{"compound": "near-interface N_O plus H in an a-Al2O3/a-InGa3Zn2O8 stack", "system": "6.3 Å into the amorphous InGa3Zn2O8 from interface 1", "method": "HISS", "remark": "one site in one model; one charge is only metastable; the passivant doesn't stay bonded at the defect; includes a wider rearrangement of the stack; an unsure charge correction; the same calculation in HSE06 missed its lab check", "ε(+4/+3) − E_VBM, a-InGa3Zn2O8 [eV]": 5.19}